Simulation summary

crystal & space group & case & functional & remark & result \\
\hline
sliding vdW homobilayer of GaS (0° twist, initial stacking AbbA BccB, final stacking AbbA CaaC) & - & vertical pressure P_z = 4 GPa, site labels in bottom-up order, uppercase anions & r2SCAN+rVV10 & not checked against measurements; the shear stress is rough & interlayer shear strength 923 MPa \\
tetragonal silica & P4₁2₁2 & low cristobalite, [001] uniaxial tensile loading, transverse and shear stresses relaxed & DFT (r2SCAN) & past the first instability in r2SCAN & ΔV/V_0 at 5% tensile strain 6.7 %; ΔV/V_0 at 7.5% tensile strain 10.2 %; ΔV/V_0 at 10% tensile strain 14.1 %; ΔV/V_0 at 12.5% tensile strain 18.0 %; ΔV/V_0 at 15% tensile strain 20.4 %; ΔV/V_0 at 15.6% tensile strain 20.5 % \\
freestanding (011)-oriented nonpolar Pbcn HfO₂ thin film with a thickness of 8 cation layers & - & hkl in the 4.9 × 5.7 × 5.2 Å cell setting, 2 H₂O/38 Å² adsorbed on each face & r2SCAN+rVV10 & not checked against measurements; sensitive to the arrangement of H & average nearest-neighbour bond length in cation plane 7 starting from the higher-vacuum-level face 2.079 Å; average nearest-neighbour bond length in cation plane 8 starting from the higher-vacuum-level face 2.042 Å \\
In-Ga-Zn oxide (amorphous, 3:2:1 metal atomic ratio) & - & O atom (of a hydroxyl; neighbours In at 2.12 Å (which has 6 O), In at 2.26 Å (6 O); H at 0.976 Å; 0.98 Å from the defect) at interstitial H (charge +1; as a hydroxyl; nearest metals Ga at 2.5 Å, In at 2.6 Å, In at 2.7 Å, In at 2.8 Å and In at 2.8 Å) & LAK on r2SCAN geometries & such values missed their lab check; a learned potential made the glass & nuclear quadrupole coupling constant C_Q of ¹⁷O -6.09 MHz; electric-field-gradient (EFG) asymmetry η 0.32 \\
reaction HCOOH* → HCO* + OH* on Rh(211) precovered with 1.7 hfac per nm² & - & 1.78 nm² cell, hfac: hexafluoroacetylacetonate & optB88-vdW//rev-vdW-DF2 & the same calculation in rev-vdW-DF2 missed its lab check on clean surfaces' barriers; the layer has a lower arrangement that the search missed; the search may have missed a lower arrangement of the layer; the clean surface's cell may differ in width & difference in gas-referenced transition-state energy between the covered and clean surfaces (covered − clean) -0.04 eV \\
wurtzite-structure AlN containing 25 at.% calcium and 25 at.% tin relative to total cations & - & σ = 0, monodomain, single SQS configuration, Al₂₄Ca₁₂Sn₁₂N₄₈ & DFT (r2SCAN) & the same calculation in r2SCAN+rVV10 missed its lab check & piezoelectric strain coefficient d33 11.6 pm/V; piezoelectric strain coefficient d31 -5.0 pm/V; piezoelectric strain coefficient d15 -5.2 pm/V; film piezoelectric modulus d33,f under substrate clamping, along c 7.07 pm/V \\
(112̄0)-oriented α-AlF₃ & - & reaction Al* + 3 F* + 3 H(Me2amd)(g) → Al vacancy + Al(Me2amd)3(g) + 3 HF(g) (Me2amd = N,N'-dimethylacetamidinate) at a top Al atom (originally bonded to 5 F), surface unit cell of 1.39 nm² & HSE06-D3(BJ)//r2SCAN+rVV10 & r2SCAN+rVV10 missed its lab check on which materials etch & ΔE_rxn per atom removed (overall reaction) 4.64 eV \\
4H-silicon carbide & P6₃mc & substitutional N impurity at the C site neighboring a substitutional P impurity at the C site, most stable configuration of each charge state & hybrid DFT (HSE06) & the pair may not be bound; its two charges lie on unlike sites or axes; a charge isn't stable at this strain; not checked against measurements & thermodynamic transition level ε(+2/+1) relative to the valence band maximum under +2% biaxial strain in the (001) plane 2.505 eV \\
amorphous GaZnO_x (Ga/Zn = 2/1) & - & O vacancy holding two H (charge +1; as H2; the missing O was bonded to 2 Ga and 2 Zn; nearest metals Ga at 2.2 Å, Ga at 2.3 Å, Zn at 2.3 Å, Zn at 2.4 Å and Zn at 3.4 Å) & LAK on r2SCAN geometries & not checked against measurements; a learned potential made the glass; this form is never the stable one in HSE06 & root-mean-square width of the entire electron spin resonance spectrum arising from indium, gallium and hydrogen hyperfine interactions 50.7 mT; RMS field spread σ_B of the whole In, Ga and H EPR hyperfine pattern about its center of gravity (largest single-nucleus contribution excluded) 5.7 mT; normalized participation ratio of the spin density (~170-atom cell) 0.056 \\
reaction Ir(C2H4)2(Cp)* → Ir(C2H4)2* + (Cp)* on Ir(111) precovered with 3.7 NH per nm² & - & 1.61 nm² surface supercell & rev-vdW-DF2 & the layer has a lower arrangement that the search missed; the search may have missed a lower arrangement of the layer; a lower path, on which other bonds change too, may exist; the saddle is mainly another motion than the bond's breaking & Ir-C bond length in the transition state (breaking bond) 2.17 Å; modulus of the imaginary harmonic frequency of the transition structure on a rigid slab 86 cm^-1; net atomic Bader charges summed over the adsorbate in the transition state 0.04 e; ZPE difference between transition state and initial state -0.14 eV \\
an O vacancy near the interface of orthorhombic Hf0.5Zr0.5O2(100) on amorphous Al2O3 & - & 3.3 Å into the orthorhombic Hf0.5Zr0.5O2 from interface 1, at a site bonded to 1 Hf + 2 Zr & hybrid DFT (HSE06) & one site in one model & total spin magnetization in charge state +2 0.00 μ_B; closest Hf···Zr approach across the vacancy at charge state +2 3.89 Å \\
In-Ga-Zn oxide (amorphous, 10:1:1 metal atomic ratio) & - & O atom (bonded to 3 In and 1 Zn; 2.60 Å from the defect) at interstitial H (charge +1; as a hydroxyl; nearest metals In at 2.7 Å, In at 2.7 Å, In at 2.9 Å, Zn at 3.1 Å and In at 3.1 Å) & DFT (r2SCAN) & not checked against measurements; a learned potential made the glass; without the cell's charged background, about 0.2 eV higher per unit of positive charge; with the core hole its sign may differ & initial-state O 1s core-level binding energy shift relative to the O average in the defect-free film -0.12 eV; initial-state chemical shift of the O 1s XPS binding energy from the same atom's defect-free value 0.04 eV \\